{"compound": "wurtzite aluminium nitride", "space_group": "P63mc", "system": "scandium-on-aluminum substitution next to a carbon-on-nitrogen substitution, charge 0, spin 1/2, about C3v symmetry, nucleus: Al with 4 N at 1.90 to 1.91 Å, 2.84 Å from the atom with the most spin", "method": "r2SCAN on HSE06 geometries", "remark": "the isotropic part lacks core polarization", "isotropic ²⁷Al hyperfine coupling a [MHz]": 1.17, "axial ²⁷Al hyperfine coupling b (A∥ = a + 2b) [MHz]": 0.29}
{"compound": "alpha-aluminum(III) oxide", "space_group": "R-3c", "system": "gallium-on-aluminum substitution next to a fluorine-on-oxygen substitution, charge 0, spin 1/2, about C1 symmetry, nucleus: Al with 6 O at 1.82 to 1.99 Å, 3.62 Å from the atom with the most spin", "method": "DD-PBE0 on HSE06 geometries", "remark": "this charge is never the stable one; the isotropic part lacks core polarization", "isotropic ²⁷Al hyperfine coupling a [MHz]": 11.3, "axial ²⁷Al hyperfine coupling b (A∥ = a + 2b) [MHz]": 0.77}